When a Zn atom (neighbours O at 1.91, 1.92 and 2.10 Å; nearest metal Zn at 2.78 Å; 1.91 Å from the defect) at an O vacancy (charge +1; the missing O was bonded to 1 In and 2 Zn; nearest metals Zn at 1.9 Å, Zn at 1.9 Å, In at 2.1 Å, Zn at 3.3 Å and Zn at 3.4 Å) in amorphous In-Zn-O with In:Zn = 1:2 is calculated with r²SCAN (remark: not checked against measurements; a learned potential made the glass; the isotropic part lacks core polarization; this form is never the stable one in HSE06), the isotropic ⁶⁷Zn hyperfine coupling is 126 MHz, the principal ⁶⁷Zn hyperfine value (smallest in size) is 119 MHz, the principal ⁶⁷Zn hyperfine value (middle in size) is 121 MHz and the principal ⁶⁷Zn hyperfine value (largest in size) is 138 MHz.
We ran transition-state theory on r2SCAN+rVV10 on a single Ru adatom on one layer of pseudomorphic Nb on W(110) (remark: not checked against measurements; the added element's arrangement is assumed) and found that its rate per path of hopping in the easiest direction (25 °C) is 130 s⁻¹, its rate per path of hopping in the easiest direction (100 °C) is 14000 s⁻¹, its rate per path of hopping in the easiest direction (250 °C) is 3e+06 s⁻¹ and its rate per path of hopping in the easiest direction (400 °C) is 5.9e+07 s⁻¹.
We ran DD-r2SCAN on the Cu(i) defect in monoclinic hafnium(IV) oxide (space group No. 14) (spin magnetic moments of 0 and 1 μB in charge states +1 and 0, respectively) (remark: one charge is never the lowest (negative U); the host also self-traps holes; such values missed their lab check) and found that its emission width at 0 K (hole capture at charge 0) is 0.55 eV.
When the reaction HfCl4 → HfCl3* + Cl* (dissociative adsorption) on bare rutile SnO2(110) (1.29 nm² cell) is calculated with rev-vdW-DF2//r2SCAN+rVV10 (remark: not checked against measurements; sensitive to the slab's thickness), the adsorption energy before reaction (negative if bound) is -2.66 eV and the reaction energy (from the separated reactants to the product) is -3.48 eV.